[HSE06] tetragonal SiS2 in I-42d, +0.8% biaxial strain in the (100) plane: theoretical minimum vertical band gap = 4.406 eV